At the transition-state theory on r2SCAN+rVV10 with PBEsol's prefactor level, a single W adatom on Ru(0001) with Sn in a quarter of its top layer (remark: not checked against measurements; the slab's magnetism may be an artefact; the added element's arrangement is assumed) shows a rate per path of hopping in the easiest direction (25 °C) of 1.4e-21 s⁻¹, a rate per path of hopping in the easiest direction (100 °C) of 7.1e-15 s⁻¹, a rate per path of hopping in the easiest direction (250 °C) of 3e-07 s⁻¹ and a rate per path of hopping in the easiest direction (400 °C) of 0.0051 s⁻¹.
According to optB88-vdW//rev-vdW-DF2, Al(CH3CH(CH2)CH3)(N(CH3)2) adsorbed on Al-terminated Al3Ti(110) (remark: the same calculation in rev-vdW-DF2 missed its lab check) has a formation energy (against Al(s), CH4(g), NH3(g) and H2(g)) of 2.07 eV.
At the r2SCAN-D4//ωB97X-D3(BJ) level, O⁻ production by DEA to gas-phase MoO2Cl2(AsH3) with MoOCl2(AsH3) as the neutral fragment (remark: not checked against measurements; a ground state's spin is unsure) shows a thermochemical threshold energy at 0 K of 4.52 eV.
According to PBEsol, vacancy-compensated Nd-doped Pca2₁ ZrO2, Nd on 12.5% of cation sites and vacancies on 3.12% of O sites (no applied stress, random alloy modelled by one Zr28Nd4O62 SQS, single-domain, axis convention: 1 the longest axis, 3 parallel to P on the fluorite-referenced branch) (remark: not checked against measurements; the polar phase is strongly distorted) has an elastic constant C11 of 300 GPa, an elastic constant C22 of 379 GPa, an elastic constant C33 of 361 GPa, an elastic constant C23 of 134 GPa, an elastic constant C13 of 94 GPa and an elastic constant C12 of 120 GPa.